First-principles data

compound & symmetry & system & theory & remark & result \\
\hline
non-crystalline SiO₂ with 4.1 surface OH groups per square nanometer & - & reaction O-H* + HfI4 → O-HfI3* + HI, 1.45 nm² surface unit cell, gas-phase pressure of 10 Pa & transition-state theory on rev-vdW-DF2//r²SCAN+rVV10 & this method missed its lab check on sticking probabilities; one patch of a glass that a learned potential made; the adsorbed and transition states count from slightly different forms of the surface; the slab has a lower form & log10(net TOF / s⁻¹) at 150 °C, without competing reactions 4.0; log10(net TOF / s⁻¹) at 250 °C, without competing reactions 3.9; log10(net TOF / s⁻¹) at 350 °C, without competing reactions 3.7; log10(net TOF / s⁻¹) at 450 °C, without competing reactions 3.4 \\
IGZO & P2/m, No. 10 & gallium vacancy defect (VGa), cation-ordered structure, total magnetic moment 1 μB for q = 0 and 0 μB for q = -1 & HSE06 & one charge is never the lowest (negative U); the same atoms are lower as another defect; such values missed their lab check & reorganization energy in charge state 0, from the optimized geometry of charge state -1 1.37 eV; Huang–Rhys factor for lattice relaxation after the charge-state change -1 → 0, evaluated in charge state 0 48; effective phonon energy ħΩ in charge state 0, along the 0/-1 configuration coordinate 25 meV; reorganization energy in charge state -1, from the optimized geometry of charge state 0 1.55 eV; Huang–Rhys factor for lattice relaxation after the charge-state change 0 → -1, evaluated in charge state -1 56; effective phonon energy ħΩ in charge state -1, along the 0/-1 configuration coordinate 25 meV \\
Si₀.₅Ge₀.₅(100)-2×1 capped with one F per dimer atom & - & etch step (*Si)2(*SiF)GeF → the surface without it + GeF2(g) (GeF2 leaving, with its neighbour's F), Ge site, starting bonds (Å): F 1.74, Si 2.40, Si 2.41, Si 2.46, cell 1.22 nm² & rev-vdW-DF2//r²SCAN+rVV10 & not checked against measurements; one random arrangement of the alloy & ΔE to separated products, best site found 3.92 eV \\
elementary step cyclo[C(O)CCHCH₂CCHCHCH₂]* + O* -> cyclo[C(O)CCHCHCCHCHCH₂]* + OH* on the Rh(211) surface & - & - & RPBE//rev-vdW-DF2 & not checked against measurements & energy of reaction with all species adsorbed separately -0.27 eV \\
LiPdH & P4/mmm & r2SCAN structure & LAK & - & Fermi velocity averaged over the Fermi surface 10.3 ×10⁵ m/s \\
Si₃Ge (P-4m2) doped with antimony to 2.5×10²⁰ cm⁻³ (2.08% of the germanium sites) & - & periodically doped ordered alloy, neutral impurities, r2SCAN cell parameters from before doping, excluding SOC & LAK on r²SCAN geometries & the same calculation in HSE06 missed its lab check; the sampled k-points may miss some valleys & Fermi level with the valence band maximum set to zero 1.121 eV; electron conductivity effective mass 0.448 m0; unscreened plasma frequency 0.879 eV \\
gaseous Ge(vinyl)4 & - & name: tetravinylgermane & ωB97M-V//ωB97X-D3(BJ) & - & energy of the optimised, rearranged cation relative to the vertically ionised molecule -1.55 eV \\
YSi & Cmcm & Y-Si divacancy & PBEsol + transition-state theory with r²SCAN vibrations & the same calculation in r2SCAN missed its lab check on diffusion in compounds; a lower path may exist & log10 of the defect diffusion coefficient along the a axis in cm²/s at 300 °C -16.6 \\
gaseous Fe(NO)2 & - & name: dinitrosyliron & ωB97M-V without VV10//ωB97X-D3(BJ) & spin-contaminated & μ 0.00 D \\
4H-silicon carbide & - & strontium on the carbon site (SrC), substitutional site 2a, coordination number 4 with Si ligands, mean bond length at the site 1.89 Å & r2SCAN & a lower state may be missing; the spin is unsure & number of unpaired electrons (q = +1) 1; Sr site-projected magnetic moment inside the PAW augmentation sphere, defect charge +1 0.19 Bohr magnetons \\
thermal ALD of Ni2Si on Ni-terminated δ-Ni2Si(100) (axes b < a < c) from Ni(Me-amd)2, then SiH3CH3 & - & doses: 10 Pa for 2 s then 100 Pa for 10 s, with 5 s purges, Me-amd: N,N'-dimethylacetamidinate & a mean-field microkinetic model on rev-vdW-DF2 (worse than guessing on published processes) & this model missed its lab check; growth from the precursor alone may be false; the precursor already loosens a ligand as it lands; the model has no sink for the precursor's carbon, so any that stays limits growth; saturation is unsure, as dense layers rebuild the surface; by-products leave only because the model's crowding weakens their binding; unlimited, CVD-like growth from an endless supply of gas, off the film's composition, with solid C favoured & net growth per cycle of nickel at a deposition temperature of 100 °C 1000 atoms/nm²; net growth per cycle of silicon at a deposition temperature of 100 °C 290 atoms/nm²; net growth per cycle of nickel at a deposition temperature of 200 °C 160000 atoms/nm²; net growth per cycle of silicon at a deposition temperature of 200 °C 310000 atoms/nm²; net growth per cycle of nickel at a deposition temperature of 300 °C 140000 atoms/nm²; net growth per cycle of silicon at a deposition temperature of 300 °C 290000 atoms/nm² \\
amorphous In-Ga-Zn-O (In:Ga:Zn = 4:1:1) & - & O atom (of a hydroxyl; neighbours Zn at 2.02 Å (which has 4 O), In at 2.25 Å (5 O), In at 2.40 Å (5 O); H at 0.992 Å; 0.99 Å from the defect) at interstitial H (charge +1; as a hydroxyl; nearest metals Zn at 2.5 Å, In at 2.6 Å, Ga at 2.6 Å, In at 2.7 Å and In at 3.0 Å) & HSE06 ΔSCF on r²SCAN geometries & a learned potential made the glass; without the cell's charged background, about 0.2 eV higher per unit of positive charge & EB(O 1s) − ⟨EB(O 1s, defect-free film)⟩ 1.48 eV \\